Task: estimate the transition-state theory on r²SCAN+rVV10 result for a single ruthenium adatom on Cu(111) whose surface layer is a quarter Ir (remark: not checked against measurements; the added element's arrangement is assumed; the prefactor is assumed, and may be tenfold off).
Answer: single-path rate of place exchange between adatom and surface atom at 25 °C 5.5e-08 s⁻¹, single-path rate of place exchange between adatom and surface atom at 100 °C 0.00047 s⁻¹, single-path rate of place exchange between adatom and surface atom at 250 °C 14 s⁻¹ and single-path rate of place exchange between adatom and surface atom at 400 °C 4200 s⁻¹

Task: estimate the ωB97M-V//ωB97X-D3(BJ) result for the fragmentation pathway [ZnCl₂(NH₃)]⁺ → ZnCl(NH₃) + [Cl]⁺ (gas phase) (remark: not checked against measurements).
Answer: ΔE_diss(0 K) 7.73 eV

Q: What does harmonic transition-state theory on optB88-vdW//rev-vdW-DF2 give for the reaction CH₃C(O)₂CHC(CH)O* + O* → CH₃C(O)₂CC(CH)O* + OH* on the Ru(101̄5) surface (remark: the same calculation in rev-vdW-DF2 missed its lab check on barriers)?
A: The base-10 logarithm of the per-site forward rate constant in s⁻¹ at 200 °C and unit coverages is -5.1, the base-10 logarithm of the per-site forward rate constant in s⁻¹ at 300 °C and unit coverages is -1.9, the base-10 logarithm of the per-site forward rate constant in s⁻¹ at 400 °C and unit coverages is 0.3 and the common logarithm of the rate constant of the back reaction in s⁻¹ per site, at 300 °C and unit coverages is -1.5.

Q: What does ωB97M-V//ωB97X-D3(BJ) give for the gas-phase dissociative electron attachment e⁻ + SiClBr3 → SiClBr2⁻ + Br (remark: not checked against measurements)?
A: The 0 K thermochemical threshold energy is 0.65 eV.